DFT results

vanadium(IV) selenide (VSe2) [P-3m1, No. 164], chlorine-on-selenium substitution (Cl_Se), 1-in-16 doping, with +1.5% equibiaxial strain parallel to (0001) by PBE+D3(BJ) (remark: doubtful) -> net spin moment of the cell 0.423 μB